DFT results

Sc-Hf-Zn compound Sc3HfZn4 in P4/mmm, #123 / r2SCAN meta-GGA / mean imaginary part of the interband dielectric function from 800 to 2500 nm: 16